monoclinic ordered TlBr0.8I0.2 (space group C2/m) was studied in r²SCAN, where its volume equals 38.4 A^3/atom. Y_Sc^{0} in rhombohedral Y5Sc3As8 (space group R-3m) (32 atoms/cell) was studied in PBEsol, where its calculated energy gap between occupied and unoccupied states equals 0.000 eV.